Simulation summary

CH2CH on Co/Si-terminated CoSi2(110) / RPBE//rev-vdW-DF2 (remark: the same calculation in rev-vdW-DF2 missed its lab check) / formation energy (against CH4(g) and H2(g)) 2.16 eV
SiH2CH3* on Si-terminated t-MoSi2(112) / optB88-vdW//rev-vdW-DF2 (remark: the same calculation in rev-vdW-DF2 missed its lab check) / formation energy (against CH4(g), SiH4(g) and H2(g)) -0.66 eV
interstitial H near the interface of amorphous HfO2 on amorphous In3GaZn2O8, 3.0 Å into the amorphous In3GaZn2O8 from interface 1, bonded to 1 O at charge +1, bonded to 2 O at charge -1, Fermi level at the VBM of amorphous In3GaZn2O8, against H2 molecules / HISS (remark: one site in one model; the H stays a proton, with its electrons on the stack's own atoms; its depth differs with its charge; not checked against measurements) / formation energy (charge -1) 4.23 eV
an O vacancy in amorphous In-Ga-Zn oxide (In:Ga:Zn = 4:1:1), mean over 5 sites with 2 In + 1 Ga around the O site, Fermi level at the conduction band minimum, against ½O2 / HSE (remark: a learned potential made the glass; not checked against measurements) / formation energy (charge +2) 2.31 eV
surface-bound OH on IrSi (011) in the b < a < c axis setting, Si-terminated / rev-vdW-DF2 (remark: this method missed its lab check) / formation energy (against H2O(g) and H2(g)) -1.25 eV
CH3NC(CH3)NCH adsorbed on Co(0001) / rev-vdW-DF2 (remark: this method missed its lab check) / formation energy (against CH4(g), NH3(g) and H2(g)) 3.93 eV
interstitial H near the interface of amorphous HfO2 on amorphous SiO2, 4.0 Å into the amorphous HfO2 from interface 2, bonded to 1 O at charge +1, bonded to 3 Hf at charge -1, Fermi level at the VBM of amorphous HfO2, against H2 molecules / r²SCAN (remark: one site in one model; its depth differs with its charge; not checked against measurements) / formation energy (charge -1) 3.90 eV
adsorbed HCO on Mo(110) with preadsorbed F at 7.1 atoms/nm², periodic surface cell of 1.12 square nanometres / r2SCAN+rVV10//rev-vdW-DF2 (remark: the same calculation in rev-vdW-DF2 missed its lab check on clean surfaces; the layer rearranges into a higher form than its reference, and a lower one may exist) / formation energy (against CH4(g), H2O(g) and H2(g)) 0.60 eV / change in adsorption energy from the clean surface (positive if weaker) 0.35 eV